Calculated properties

## AlWO₄ (P1̄)
r2SCAN+U results
ρ_calc: 7.74 g cm⁻³
expt.: AlWO4 (C2/m): density = 7.69 g/cm³ (single crystal)